First-principles data

Within DFT-LDA, AsSb3Se4Te2 (R3m) (remark: doubtful: it includes the strain energy of another functional's geometry) is found to have an energy of formation of -0.13 eV/atom.

AlGa4InNSb5 (Cm) was studied in DFT (PBEsol), where its density of states within about 0.4 eV of the Fermi level equals 0.163 states/eV per atom.

Within r2SCAN meta-GGA, ordered Ru5Si0.5Ge0.5 (C2/m) is found to have a mean distance from Si to its 12 nearest neighbours of 2.701 Å and a mean distance from Ge to its 12 nearest neighbours of 2.715 Å.

Within GW (G₀W₀@HSE06), AgTaF6 (R-3m) is found to have a calculated band gap of 7.84 eV.